Computed values

crystal & system & method & remark & relative energy of the upright or heaped isomer with respect to the flat-lying isomer [eV] \\
\hline
2-atom cobalt cluster supported on β-Si3N4(10-10) bearing 4.5 NH2 and 4.5 NH per square nanometre & unreacted on the surface & DFT (PBEsol) & the same calculation in r2SCAN+rVV10 missed its lab check; may include a change of the surface itself; an atom lies within the surface & -0.35 \\